* a parallel bilayer of WS2 with its upper layer shifted 1/6 of the cell's long diagonal from AbA AbA stacking, under a vertical pressure of 0.5 GPa, sites lettered from the bottom, anions in capitals, AbA BcB is at 1/3: r2SCAN+rVV10 (remark: not checked against measurements) ΔE (ΔH under pressure) vs. AbA BcB stacking 50.39 meV per unit cell, van der Waals gap (distance between facing atomic planes) 3.402 Å, potential step (top vacuum minus bottom vacuum) -10.3 mV
* a parallel bilayer of MoS2 in AbA AbA stacking, under a vertical pressure of 1 GPa, sites lettered from the bottom, anions in capitals: DFT-LDA (remark: not checked against measurements) ΔE (ΔH under pressure) vs. AbA BcB stacking 107.95 meV per unit cell, van der Waals gap (distance between facing atomic planes) 3.488 Å